- 4H-silicon carbide, complex formed by substitutional Cl on the C site and substitutional P on the C site, 4H polytype, charge -1, spin 1/2, on the hexagonal site of C and the quasi-cubic site of C, about C1 symmetry, nucleus: C with 4 Si at 1.84 to 1.89 Å, 1.84 Å from the atom with the most spin: r2SCAN on HSE06 geometries (remark: probably depends on the cell's size) Voronoi atomic spin population ρ 0.027 electrons
- wurtzite gallium nitride (#186), complex formed by substitutional Sn on the Ga site and a N monovacancy, charge +1, spin 1/2, about C1 symmetry, nucleus: Sn with 3 N at 2.10 to 2.13 Å, part of the defect, 3.04 Å from the atom with the most spin: HSE06 Voronoi atomic spin population ρ 0.125 electrons, integrated s spin density inside the atomic PAW sphere 0.025 electrons, site-projected net spin of p character (PAW sphere) 0.032 electrons, integrated d spin density inside the atomic PAW sphere 0.029 electrons, f-electron spin density integrated over the atomic PAW sphere 0.003 electrons
- m-hafnia, complex formed by substitutional In on the Hf site and substitutional N on the O site, charge -1, spin 1/2, on the O site with 3 Hf at a mean 2.08 Å, about C1 symmetry, nucleus: Hf with 6 O at 2.04 to 2.23 Å and 1 N at 2.10 Å, 2.1 Å from the atom with the most spin: DD-PBE0 on HSE06 geometries (remark: this charge is never the stable one) Voronoi atomic spin population ρ 0.001 electrons
- w-aluminum nitride, complex formed by substitutional Ge on the Al site and substitutional Ti on the Al site, charge -1, spin 1/2, about Cs symmetry, nucleus: Ti with 4 N at 1.88 to 2.20 Å and 1 Ge at 2.62 Å, part of the defect and with the most spin: HSE06 Voronoi atomic spin population ρ 0.848 electrons, integrated s spin density inside the atomic PAW sphere 0.007 electrons, site-projected net spin of p character (PAW sphere) 0.006 electrons, integrated d spin density inside the atomic PAW sphere 0.771 electrons
- 3C-gallium phosphide, Ga-on-P antisite defect, charge -1, spin 1/2, about Cs symmetry, nucleus: P with 4 Ga at 2.35 to 2.37 Å, 3.97 Å from the atom with the most spin: DD-PBE0 on HSE06 geometries Voronoi atomic spin population ρ 0.034 electrons
- MgO (Fm-3m), Zn on Mg's site, charge +1, spin 1/2, about D2h symmetry, nucleus: Zn with 6 O at 2.02 to 2.13 Å, part of the defect, 2.02 Å from the atom with the most spin: HSE06 Voronoi atomic spin population ρ 0.111 electrons, integrated s spin density inside the atomic PAW sphere -0.019 electrons, site-projected net spin of p character (PAW sphere) -0.021 electrons, integrated d spin density inside the atomic PAW sphere 0.154 electrons
- cubic yttria (#206), substitutional Fe on the Y site, charge +1, spin 2, on the Y site with 6 O at a mean 2.28 Å, about Ci symmetry, nucleus: Fe with 6 O at 1.94 to 2.26 Å, part of the defect and with the most spin: r2SCAN on HSE06 geometries Voronoi atomic spin population ρ 3.536 electrons
- zincblende gallium arsenide (#216), complex formed by substitutional B on the Ga site and substitutional O on the As site, charge 0, spin 1/2, about C3v symmetry, nucleus: Ga with 4 As at 2.45 to 2.47 Å, 3.61 Å from the atom with the most spin, mean of 3 alike: PBEsol on HSE06 geometries (remark: this charge is never the stable one) Voronoi atomic spin population ρ 0.035 electrons
- hexagonal La2O3 (P-3m1), Al on La's site next to a vacancy of O, charge -2, spin 1, on the O site with 4 La at a mean 2.39 Å, about C1 symmetry, nucleus: La with 6 O at 2.38 to 2.85 Å, 3.92 Å from the atom with the most spin: r2SCAN on HSE06 geometries (remark: the ground state is unsure; probably depends on the cell's size) Voronoi atomic spin population ρ 0.176 electrons
- zircon (ZrSiO₄), complex formed by substitutional F on the O site and an O monovacancy, charge -2, spin 1/2, about Cs symmetry, nucleus: Zr with 7 O at 2.23 to 2.79 Å and 1 Si at 2.52 Å, with the most spin: r2SCAN on HSE06 geometries Voronoi atomic spin population ρ 0.512 electrons
- germanium-I, W at a substitutional site, at the measured lattice, charge -1, spin 1/2, about D2d symmetry, nucleus: W with 4 Ge at 2.44 to 2.45 Å, part of the defect and with the most spin: PBEsol on HSE06 geometries Voronoi atomic spin population ρ 0.754 electrons
- rutile SnO2 (P42/mnm), Zn on Sn's site next to interstitial H, charge 0, spin 1/2, about C1 symmetry, nucleus: Sn with 6 O at 2.05 to 2.08 Å, 4.8 Å from the atom with the most spin: r2SCAN on HSE06 geometries Voronoi atomic spin population ρ 0.000 electrons
- zincite (zinc oxide), complex formed by substitutional Cu on the Zn site and substitutional S on the O site, charge +2, spin 1/2, about C1 symmetry, nucleus: Zn with 4 O at 1.91 to 2.03 Å and 1 Cu at 2.59 Å, 2.59 Å from the atom with the most spin: PBEsol on HSE06 geometries Voronoi atomic spin population ρ 0.011 electrons
- hafnon (hafnium silicate), complex formed by substitutional B on the Si site and substitutional N on the O site, charge +3, spin 1/2, about C1 symmetry, nucleus: Si with 4 O at 1.62 to 1.64 Å, 3.06 Å from the atom with the most spin: DD-PBE0 on HSE06 geometries Voronoi atomic spin population ρ 0.001 electrons
- ordered Hf₀.₅Zr₀.₅O₂ (#7), complex formed by substitutional Sc on the Hf site and an interstitial H atom, polar orthorhombic phase, Hf and Zr in alternate (001) planes, charge -1, spin 1/2, about C1 symmetry, nucleus: Hf with 7 O at 2.04 to 2.28 Å and 1 H at 2.42 Å, 3.36 Å from the atom with the most spin: HSE06 (remark: this charge is never the stable one) Voronoi atomic spin population ρ 0.042 electrons, integrated d spin density inside the atomic PAW sphere 0.040 electrons
- low quartz (silica), complex formed by substitutional Hf on the Si site and substitutional Zr on the Si site, charge +1, spin 1/2, about C1 symmetry, nucleus: Si with 4 O at 1.59 to 1.63 Å, 3.53 Å from the atom with the most spin: DD-PBE0 on HSE06 geometries Voronoi atomic spin population ρ 0.000 electrons
- diamond cubic silicon, complex formed by S at a substitutional site and an interstitial F atom, charge 0, spin 1/2, about Cs symmetry, nucleus: Si with 4 Si at 2.36 to 2.37 Å, 5.88 Å from the atom with the most spin, mean of 2 alike: DD-PBE0 on HSE06 geometries (remark: probably depends on the cell's size; sensitive to the k-mesh) Voronoi atomic spin population ρ 0.007 electrons
- sinoite (disilicon dinitride oxide), substitutional Ni on the Si site, charge -1, spin 3/2, about C1 symmetry, nucleus: Ni with 1 O at 1.78 Å and 3 N at 1.87 to 1.88 Å, part of the defect and with the most spin: HSE06 Voronoi atomic spin population ρ 2.069 electrons, integrated s spin density inside the atomic PAW sphere 0.001 electrons, site-projected net spin of p character (PAW sphere) 0.049 electrons, integrated d spin density inside the atomic PAW sphere 1.950 electrons
- zincblende boron nitride, complex formed by substitutional C on the B site and substitutional C on the B site, charge -1, spin 1/2, about C1 symmetry, nucleus: B with 4 N at 1.55 to 1.61 Å, 2.65 Å from the atom with the most spin: HSE06 (remark: this charge is never the stable one) Voronoi atomic spin population ρ 0.015 electrons, integrated s spin density inside the atomic PAW sphere 0.004 electrons, site-projected net spin of p character (PAW sphere) 0.011 electrons
- zinc-blende InP (F-43m), Si on In's site next to a vacancy of P, charge +1, spin 1/2, about Cs symmetry, nucleus: In with 4 P at 2.54 to 2.61 Å, 4.03 Å from the atom with the most spin, mean of 2 alike: DD-PBE0 on HSE06 geometries Voronoi atomic spin population ρ 0.028 electrons
- diamond (carbon), complex formed by Mg at a substitutional site and Sn at a substitutional site, charge +1, spin 1/2, about Cs symmetry, nucleus: Sn with 6 C at 1.97 to 2.31 Å and 1 Mg at 2.26 Å, part of the defect, 1.99 Å from the atom with the most spin: HSE06 Voronoi atomic spin population ρ 0.006 electrons, integrated s spin density inside the atomic PAW sphere -0.016 electrons, site-projected net spin of p character (PAW sphere) -0.008 electrons, integrated d spin density inside the atomic PAW sphere 0.079 electrons, f-electron spin density integrated over the atomic PAW sphere 0.005 electrons
- alpha-aluminum oxide (#167), interstitial Ta atom, charge 0, spin 1/2, about C1 symmetry, nucleus: Ta with 6 O at 2.16 to 2.22 Å and 2 Al at 2.31 Å, part of the defect and with the most spin: DD-PBE0 on HSE06 geometries Voronoi atomic spin population ρ 0.681 electrons
- monoclinic zirconium dioxide (#14), complex formed by substitutional Cl on the O site and substitutional N on the O site, charge -1, spin 1/2, on the O site with 4 Zr at a mean 2.21 Å and the O site with 3 Zr at a mean 2.09 Å, about C1 symmetry, nucleus: Zr with 7 O at 2.06 to 2.30 Å, 5.56 Å from the atom with the most spin: PBEsol on HSE06 geometries Voronoi atomic spin population ρ 0.008 electrons
- zincblende Si₀.₅Ge₀.₅, substitutional Mn on the Si site, an ordered alloy, charge 0, spin 3/2, about C3v symmetry, nucleus: Mn with 4 Ge at 2.45 to 2.51 Å, part of the defect and with the most spin: HSE06 (remark: may be spin-contaminated; sensitive to the k-mesh) Voronoi atomic spin population ρ 4.318 electrons, integrated s spin density inside the atomic PAW sphere 0.043 electrons, site-projected net spin of p character (PAW sphere) 0.011 electrons, integrated d spin density inside the atomic PAW sphere 4.026 electrons